We ran harmonic transition-state theory on r2SCAN+rVV10//rev-vdW-DF2 on the reaction Ru(CH2CHCHCH2)(PhEt)* → Ru(CH2CHCHCH)(PhEt)* + H* on Ru(10-15) precovered with 5.9 CO per nm² (1.69 nm² cell, PhEt: ethylbenzene) (remark: the same calculation in rev-vdW-DF2 missed its lab check on clean surfaces' barriers; any barrier to entering the layer is left out; may be too fast, as any rise to the separated fragments isn't counted) and found that its log10 of the reactive sticking coefficient at 300 °C, neglecting site blocking by the layer is 0.0. We ran harmonic transition-state theory on rev-vdW-DF2 on the loss of one H atom from adsorbed CH3CH2OH to the Mo(110) surface, leaving CH2CH2OH* and H*, at an oxygen precoverage of 10.7 atoms per nm² (1.12 nm² cell) (remark: this method missed its lab check on clean surfaces' barriers; the layer has a lower arrangement that the search missed; the layer rearranges into a higher form than its reference, and a lower one may exist; any barrier to entering the layer is left out) and found that its log10 of the reactive sticking coefficient at 300 °C, neglecting site blocking by the layer is -3.0. We ran harmonic transition-state theory on optB88-vdW//rev-vdW-DF2 on the dissociation of adsorbed HCOOH into adsorbed COOH and H on CO-precovered Ir(211) (9.1 CO per nm²) (1.09 nm² cell) (remark: the same calculation in rev-vdW-DF2 missed its lab check on clean surfaces' barriers; any barrier to entering the layer is left out) and found that its log10 of the reactive sticking coefficient at 300 °C, neglecting site blocking by the layer is -5.6. We ran harmonic transition-state theory on r2SCAN+rVV10//rev-vdW-DF2 on the reaction SiH4* → SiH3* + H* on Rh(111) precovered with 11.9 F per nm² (1.01 nm² cell) (remark: the same calculation in rev-vdW-DF2 missed its lab check on clean surfaces' barriers; the slab's lower magnetic state isn't used) and found that its log10 of the reactive sticking coefficient at 300 °C, neglecting site blocking by the layer is -0.1.